Simulation summary

We ran r2SCAN meta-GGA on the F-doped (21-31) twin boundary in hcp Ru (replacing Ru, 1.07 solute atoms per nm²) and found that its shortest F–Ru interatomic distance is 2.09 angstrom, its net Bader charge of the F solute atom is -0.71 e and its extra boundary-normal displacement of the grains compared with the clean boundary (positive = expansion) is -0.05 angstrom.